We ran optB88-vdW//rev-vdW-DF2 on CH₂C(CH₂)NCHCHN adspecies on the Al termination of NiAl(100) (remark: the same calculation in rev-vdW-DF2 missed its lab check) and found that its E_form (ref. CH₄(g), NH₃(g), H₂(g)) is 2.93 eV.
When the bond-breaking step HCOOH* → CHOH* + oxygen adatom on iridium (211) with a preadsorbed CO density of 9.1 nm⁻² (1.09 nm² cell) is calculated with harmonic transition-state theory on rev-vdW-DF2 (remark: this method missed its lab check on clean surfaces' barriers; the barrier may be too high, as the path starts above the reactants' lowest state), the log₁₀ of the forward rate constant kf (s⁻¹) at 200 °C is -2.3, the log₁₀ of the forward rate constant kf (s⁻¹) at 300 °C is 0.3, the log₁₀ of the forward rate constant kf (s⁻¹) at 400 °C is 2.1, the log10 of the reverse rate coefficient in s⁻¹ per surface site at 300 °C, for unit coverages of the reacting species is 8.6 and the log10 of the reactive sticking probability at 300 °C, assuming no blocking by the layer is -12.6.
When the fourth transition state in the aqueous cleavage of the Si-O bond of Si(NH2)3-OSiH3 (a cluster model of silicon oxynitride) by H2F3⁻ (3 further explicit waters, etchant at 1 mol/L, associative path; at this point: Si-O breaks and H transfer) is calculated with B3LYP-D4/C-PCM, the Si–O distance to the leaving group is 2.457 Å and the magnitude of the imaginary vibrational frequency is 85 cm^-1.
We ran HSE06 on a Nb substitutional on Al in monoclinic ordered In₀.₁₂₅Al₀.₈₇₅N (space group No. 8) (an ordered alloy, on the 4b site with 4 N neighbours at a mean 1.90 Å) and found that its highest stable defect charge state is 2 e and its lowest thermodynamically stable charge state is 0.00 e.
We ran LAK on r²SCAN geometries on an In atom (with a share of the trapped electrons; neighbours O at 2.05, 2.20 and 2.29 Å; H at 1.79 Å; nearest metal In at 2.85 Å; 1.79 Å from the defect) at an O vacancy with one H 2.9 Å away (charge -1; as H on metal; the missing O was bonded to 3 In; the metals nearest to the vacant site are In at 1.9 Å, In at 1.9 Å, In at 2.0 Å, Zn at 2.9 Å and Ga at 3.5 Å) in amorphous InGaZnO₄ generated with a cooling rate of 3 K/ps (remark: such values missed their lab check, which had only other elements; a learned potential made the glass; metals trap two of the electrons, and in HSE06 such forms are almost never as stable as charge +1; includes a lasting rearrangement of the glass) and found that its indium-115 quadrupolar coupling C_Q is 208 MHz and its quadrupole asymmetry parameter η is 0.63.
When a Ga atom (bonded to 4 O; to 5 O without the defect; 3.69 Å from the defect) at interstitial H (charge -1; as H on metal; nearest metals In at 1.8 Å, Ga at 2.1 Å, In at 2.7 Å, In at 2.9 Å and In at 3.3 Å) in amorphous In-Ga oxide (In:Ga = 3:1) is calculated with HSE06 on r²SCAN geometries (remark: such values missed their lab check; a learned potential made the glass; usually not the lowest form at this charge), the C_Q (e²qQ/h) of ⁷¹Ga is 17.2 MHz.
When gaseous SiHEt (name: ethylhydridosilicon) is calculated with G0W0@ωB97X-D3(BJ)//ωB97X-D3(BJ), the EB of occupied level 1 (numbered from the HOMO, degenerate levels grouped) is 8.6 eV, the EB of occupied level 2 (numbered from the HOMO, degenerate levels grouped) is 10.8 eV, the EB of occupied level 3 (numbered from the HOMO, degenerate levels grouped) is 13.3 eV, the EB of occupied level 4 (numbered from the HOMO, degenerate levels grouped) is 13.8 eV, the EB of occupied level 5 (numbered from the HOMO, degenerate levels grouped) is 16.1 eV and the EB of occupied level 6 (numbered from the HOMO, degenerate levels grouped) is 17.1 eV.
When an O atom (bonded to 3 In and 1 Zn; 3.21 Å from the defect) at interstitial H (charge -1; as H on metal; nearest metals In at 1.7 Å, Zn at 1.8 Å, In at 2.1 Å, In at 3.3 Å and In at 3.4 Å) in amorphous In-Zn oxide (In:Zn = 2:1) is calculated with HSE06 on r²SCAN geometries (remark: such values missed their lab check; a learned potential made the glass; usually not the lowest form at this charge; the sign means little, as η is near 1), the ¹⁷O quadrupole coupling constant (C_Q) is -2.37 MHz.
When a C atom (in a molecule with no bond to the surface; bonded to 2 H, N and C; C-N 1.46 Å, C-C 1.52 Å) of intact adsorbed Ta(NtBu)(NEt2)3 on β-Si3N4(0001) with 6.0 NH2 and 6.0 NH per nm² (coverage 0.67 per nm²) is calculated with r²SCAN+rVV10, the shortest C-H bond distance is 1.09 Å, the max. C-H bond distance is 1.10 Å and the vertical position with respect to the top non-H surface atom prior to adsorption is 2.3 Å.
When Zr on La's site next to a vacancy of O in hexagonal La2O3 (space group P-3m1) (in its lowest form at each charge) is calculated with r2SCAN (remark: not checked against measurements), the relaxation volume at charge +1, Fermi level at the top of the valence band is -3.4 Å³, the Ω_rel for q = +1 with EF at the conduction-band minimum is -3.1 Å³, the biaxial strain coefficient of the formation energy ((001) plane, tensile strain positive) in charge state +1, Fermi energy at the valence-band maximum is 99 meV/%, the minimum ∂E_form/∂ε over orientations, uniaxial tension along [100] with lateral relaxation, charge state +1, Fermi level at Ev is -3 meV/% and the max ∂E_form/∂ε for [100] uniaxial stress, tension positive, maximum taken over orientations, charge state q = +1, εF = VBM is 51 meV/%.
When the gas-phase ligand exchange NiCp(NO) + AlH3 → NiH(NO) + AlH2Cp is calculated with PBE0-D3(BJ)//ωB97X-D3(BJ) (remark: not checked against measurements; spin-contaminated), the enthalpy of reaction at 298 K is 119.2 kJ/mol.
When the C–Si complex (C(N)–Si(B)) in c-BN (charge +1, spin 1/2, about C3v symmetry, nucleus: N with 4 B at 1.56 Å, 4.24 Å from the atom with the most spin, mean of 3 alike) is calculated with HSE06 (remark: probably depends on the cell's size), the ¹⁴N isotropic hyperfine coupling constant is 0.75 MHz, the ¹⁴N anisotropic hyperfine constant b (A∥ = a + 2b) is 1.02 MHz, the ¹⁴N quadrupole coupling constant e²qQ/h is 0.18 MHz, the η is 0.06, the spin-up minus spin-down electron count in the atom's Voronoi cell is 0.015 electrons and the s-projected spin magnetization within the atom's PAW sphere is 0.001 electrons.
We ran HSE06 on Ti-substituted Pca2₁ Hf₀.₇₅Zr₀.₂₅O₂, 6.25% of cation sites (stress-free, one quasi-random Hf23Zr7Ti2O64 cell, single domain, axis 1 the long one and 3 along the polarization as counted from fluorite) (remark: not checked against measurements) and found that its piezoelectric coefficient e33 is -1.75 C m⁻², its piezoelectric coefficient e31 is -3.03 C m⁻², its piezoelectric coefficient e32 is -2.00 C m⁻², its piezoelectric coefficient e15 is -0.56 C m⁻² and its piezoelectric coefficient e24 is 0.48 C m⁻².
When the Ag(111) surface carrying 3.5 adsorbed bromine atoms per nm², with no termination before adsorption (0.86 nm² cell) is calculated with r²SCAN+rVV10 (remark: from a provisional projection), the mean bromine–silver ICOHP for added bromine bound to 3 silver atoms in a face-centered cubic hollow site is -0.92 eV and the mean ICOBI per Br–Ag bond for Br adsorbed in an fcc hollow and coordinated to 3 Ag is 0.16.
When the reaction OH* + HCOOH → O2CH* + H2O (surface group's replacement) on hydroxylated monoclinic HfO₂(1̄11) surface bearing 2.3 terminal OH and 2.3 bridging OH per nm² (1.31 nm² cell) is calculated with r²SCAN+rVV10, the reaction-induced change in the cell's outward surface dipole, with any gaseous byproduct removed, relative to the surface before the step is 0.14 e Å.
We ran RPBE//rev-vdW-DF2 on the N₂O* → NO* + N* step on the (111) facet of Rh precovered with 1.3 hfac per nm² (1.57 nm² cell, hfac: hexafluoroacetylacetonate) and found that its reverse reaction barrier with respect to separately adsorbed products is 2.14 eV and its apparent activation barrier, referenced to the gas-phase reactant is 0.79 eV.
When interstitial Co in Dy2O3 (space group Ia-3) is calculated with DD-RSH-CAM (remark: a lower state may be missing; a further charge may be stable; this method missed its lab check), the lowest thermodynamically stable charge state is -1 e.
We ran DD-r²SCAN on a P substitutional on O in β-Ga₂O₃ (space group No. 12) (on the O site with 3 Ga neighbours at a mean 1.91 Å, net spin 0 μB at charge +3 and 1 μB at charge +2, in a metastable form at charge +3) (remark: it has rearranged away from the named sites; a lower electronic state was found; one charge is never the lowest (negative U); one vibration describes it poorly; from an extrapolated curve; such barriers missed their lab check, and real ones can be far lower) and found that its classical thermal barrier for electron capture from the 1D configuration-coordinate model, starting charge state +3 is 0.01 eV and its Marcus-theory energy barrier to electron capture, initial charge +3 is 0.01 eV.
When a Ga atom (bonded to 5 O; to 4 O without the defect; 3.25 Å from the defect) at an O vacancy with one H 4.0 Å away (charge -1; as H on metal; the missing O was bonded to 2 In and 2 Zn; the metals nearest to the vacant site are In at 1.3 Å, In at 1.7 Å, In at 2.8 Å, Zn at 3.8 Å and Ga at 3.8 Å) in amorphous oxide with a metal composition of In:Ga:Zn = 3:1:2 is calculated with r2SCAN (remark: not checked against measurements; a learned potential made the glass; metals trap two of the electrons, and in HSE06 such forms are almost never as stable as charge +1; without the cell's charged background, about 0.2 eV higher per unit of positive charge; with the core hole its sign may differ), the initial-state contribution to the Ga 1s binding energy shift from the average over Ga atoms in the defect-free film is -0.03 eV and the initial-state contribution to the Ga 1s binding energy shift, referenced to the same atom with no defect present is -0.24 eV.
When the process e⁻ + AlCl₂(hmds)(g) → AlCl₂(g) + hmds⁺(g, rearranged) + 2 e⁻ (hmds: bis(trimethylsilyl)amido) is calculated with r²SCAN-D4//ωB97X-D3(BJ) (remark: not checked against measurements), the 0 K thermochemical threshold energy is 10.34 eV.
When the reaction AlClI3* → AlClI2* + I* on Al/Cu-terminated η2-CuAl(001) (axes b < c < a) is calculated with harmonic transition-state theory on RPBE//rev-vdW-DF2, the log₁₀ of the forward rate constant kf (s⁻¹) at 200 °C is 12.2, the log₁₀ of the forward rate constant kf (s⁻¹) at 300 °C is 12.2, the log₁₀ of the forward rate constant kf (s⁻¹) at 400 °C is 12.2 and the log10 of the reverse rate coefficient in s⁻¹ per surface site at 300 °C, for unit coverages of the reacting species is 8.5.
We ran r²SCAN+rVV10 on a loss peak (mostly the Ge-H stretch of GeH bonded to three Ge; the lower in wavenumber of 2 such) in the infrared difference spectrum (after less before, reacting groups only, field normal to the surface, 20 cm-1 line width) of the step BH3(g) → BH2* + H* (at two bonded surface atoms (bare Ge and bare Ge)) on otherwise hydrogen-covered germanium (110) face (1.4 nm² cell) (remark: not checked against measurements; the product may have lower forms) and found that its loss of infrared intensity per cell, expressed as that of a single line of equal height is 13 km/mol.
We ran LAK on r²SCAN geometries on heavily manganese-doped silicon (Fd-3m, 3.12% of sites substituted, 1.5×10²¹ cm⁻³) (periodic array of neutral dopants, at the undoped r2SCAN lattice, no spin-orbit coupling) (remark: not checked against measurements; its carriers are neither clearly free nor bound; the valence band edge is ill-defined) and found that its Mn d-band center (minority spin, in the conduction band) relative to the valence band maximum is 1.97 eV, its lowest energy of the minority-spin Mn d-like level lying in the conduction band, measured from the valence-band maximum is 1.09 eV, its highest energy of the minority-spin Mn d-like states in the conduction band above the top of the valence band is 3.41 eV, its electron filling of the minority-spin manganese d level within the conduction band is 0.0 % and its on-site Mn contribution to the minority-channel Mn d state in the conduction band is 58 %.
When an Ag substitutional on Zn in cubic ordered Mg₀.₁₂₅Zn₀.₈₇₅Se (space group No. 216) (an ordered alloy, on the 4b site with 4 Se neighbours at a mean 2.47 Å) is calculated with r²SCAN with HSE06 band edges (remark: a further charge may be stable; this method missed its lab check), the highest stable defect charge state is 0.00 e and the lowest thermodynamically stable charge state is -1 e.
When the gas-phase ion-pair formation e⁻ + MnCp(CO)(NCMe) → MnCp(CO)⁻ + MeCN⁺ + e⁻ (NCMe: acetonitrile) is calculated with r²SCAN-D4//ωB97X-D3(BJ) (remark: not checked against measurements; a ground state's spin is unsure), the 0 K thermochemical threshold energy is 11.84 eV.
When an O atom (bonded to 2 Ga and 1 Zn; 2.68 Å from the defect) at interstitial H (charge -1; as H on metal; nearest metals Ga at 1.6 Å, Ga at 2.5 Å, Zn at 2.7 Å, Ga at 2.8 Å and Zn at 3.0 Å) in Ga-Zn-O in the amorphous phase (Ga:Zn at. ratio 1:1) is calculated with r2SCAN (remark: such values missed their lab check; a learned potential made the glass; usually not the lowest form at this charge; includes a lasting rearrangement of the glass; the sign means little, as η is near 1), the ¹⁷O quadrupole coupling constant (C_Q) is -5.52 MHz and the quadrupole asymmetry parameter η is 0.92.
We ran r²SCAN+rVV10 with HSE06 band edges on a Be substitutional on Pb in B1 PbS (remark: this method missed its lab check) and found that its only stable charge state is 0.00 e.
We ran HSE06 on V_As near the Al₂O₃/In₀.₅Ga₀.₅As(110) interface (5.0 Å into the In0.5Ga0.5As from interface 1, the upper (110) face of In0.5Ga0.5As against Al2O3, at a site bonded to 2 Ga + 2 In) (remark: one site in one model; this method missed its lab check) and found that its Fermi contact coupling of 115In at the atom carrying the most spin, charge state -2 is 2451.0 MHz.
We ran r2SCAN on a Mg substitutional on Ge in alpha-quartz GeO₂ (space group No. 152) (net spin 0 μB at charge 0 and 1 μB at charge -1, in a metastable form at charge -1) (remark: it has rearranged away from the named sites) and found that its configuration coordinate displacement ΔQ for the 0/-1 transition is 6.05 amu^½ Å and its largest atomic displacement between the 0 and -1 charge states is 0.78 Å.
We ran PBEsol on r²SCAN geometries on the recoil ejection of AlF from the surface of initially bare Al(110), then modified (added F: 13.3 per nm²) (kick along the outward normal to the group AlF as a whole with ligands that it shared with its neighbours, which has 1 Al-Al, 5 Al-F and 1 F-Al bonds to the surface and whose Al lies 2.37 Å below the highest atom, 0.90 nm² cell at 0 K) (remark: the same calculation in r2SCAN missed its lab check on differences between elements' cohesive energies) and found that its energy to remove a neutral AlF fragment to infinity without any relaxation is 7.54 eV.
We ran LAK on r²SCAN geometries on an In atom (bonded to 6 O; 3.92 Å from the defect) at interstitial H (charge +1; as a hydroxyl; nearest metals Zn at 2.3 Å, In at 2.6 Å, In at 2.6 Å, In at 2.6 Å and In at 3.0 Å) in amorphous In-Ga-Zn oxide (In:Ga:Zn = 3:1:1) (remark: such values missed their lab check, which had only other elements; a learned potential made the glass; the structure isn't a minimum in HSE06; includes a lasting rearrangement of the glass) and found that its indium-115 quadrupolar coupling C_Q is -310 MHz.
When the reaction (Cp)* → cyclo[CCHCHCHCH]* + H* on Ni-terminated δ-Ni2Si(100) (axes b < a < c) precovered with 15.3 Si per nm² (1.05 nm² cell) is calculated with harmonic transition-state theory on rev-vdW-DF2 (remark: this method missed its lab check on clean surfaces' barriers; the surface itself rearranges; the barrier may be too high, as the path starts above the reactants' lowest state), the log₁₀ of the forward rate constant kf (s⁻¹) at 200 °C is 0.0, the log₁₀ of the forward rate constant kf (s⁻¹) at 300 °C is 2.5 and the log₁₀ of the forward rate constant kf (s⁻¹) at 400 °C is 4.3.